| compound | space group | system | method | remark | result | experiment |
|---|---|---|---|---|---|---|
| CsKNiC4N4 | C2/c | neutral K vacancy, 44-atom cell | HSE06 hybrid DFT | doubtful: the run may have ended in a false, metastable or unconverged electronic or spin state | calculated widest band gap in the vicinity of the Fermi level 2.034 eV; highest spin magnetic moment among all atomic sites 0.444 μ_B | - |
| Ba$_{3}$As$_{2}$P | P-62m | - | r2SCAN meta-GGA | - | calculated widest band gap in the vicinity of the Fermi level 0.632 eV; calculated HOMO-LUMO gap 0.632 eV | - |
| HgCd$_{2}$S$_{2}$Te | I-4m2 | Sb$_{Te}$, 1 out of 5 | HSE06 hybrid DFT | - | calculated widest band gap in the vicinity of the Fermi level 0.290 eV; calculated HOMO-LUMO gap 0.000 eV; net spin magnetic moment per cell 1 μ_B; highest spin magnetic moment among all atomic sites 0.275 μ_B | - |
| Ti$_{4}$Pd$_{3}$CaO$_{12}$ | Im-3 | Sb$_{Ti}$, 1 out of 8 | HSE06 hybrid DFT | - | calculated widest band gap in the vicinity of the Fermi level 2.070 eV; calculated HOMO-LUMO gap 0.000 eV | - |
| ordered In$_{0.6}$Ga$_{0.4}$N | Imm2 | neutral Ga$_{In}$ (site 1 of 2), 30-site supercell | r2SCAN meta-GGA | - | calculated widest band gap in the vicinity of the Fermi level 0.513 eV; calculated HOMO-LUMO gap 0.513 eV | - |
| TaPO$_{5}$ | P4/nmm | As$_{P}$, 1 out of 8 | DFT (PBEsol) | - | calculated widest band gap in the vicinity of the Fermi level 3.724 eV; calculated HOMO-LUMO gap 3.724 eV | - |
| ordered AlP$_{0.875}$As$_{0.125}$ | Pm | - | r2SCAN meta-GGA | - | calculated widest band gap in the vicinity of the Fermi level 1.754 eV; calculated HOMO-LUMO gap 1.754 eV | - |
| InMgF$_{5}$ | C2/c | neutral v$_{F}$ (site 1 of 3), 28-site supercell | DD-RSH-CAM | - | calculated widest band gap in the vicinity of the Fermi level 5.938 eV; calculated HOMO-LUMO gap 4.099 eV; net spin magnetic moment per cell 1 μ_B | - |
| ringwoodite (dimagnesium silicate) | - | Mo$_{Si}$, 1 out of 8 | HSE06 hybrid DFT | doubtful | calculated widest band gap in the vicinity of the Fermi level 3.622 eV | undoped Mg2SiO4 (forsterite, Pnma): band gap = 8.8 eV |
| MnLi$_{2}$Br$_{4}$ | Cmmm | Pt$_{Li}$, 1 out of 8 | HSE06 hybrid DFT | - | calculated widest band gap in the vicinity of the Fermi level 2.231 eV; calculated HOMO-LUMO gap 2.231 eV; net spin magnetic moment per cell 21 μ_B; highest spin magnetic moment among all atomic sites 4.656 μ_B | - |
| CaMo2O4 | Imma | V substituting for Mo, 1 in 8 | HISS | doubtful | calculated widest band gap in the vicinity of the Fermi level 2.739 eV; calculated HOMO-LUMO gap 2.739 eV | - |
| Al$_{4}$Ga$_{3}$As$_{6}$Sb | Imm2 | neutral v$_{Ga}$ (site 2 of 3), 28-site supercell | HSE06 hybrid DFT | - | calculated widest band gap in the vicinity of the Fermi level 0.948 eV; calculated HOMO-LUMO gap 0.000 eV | - |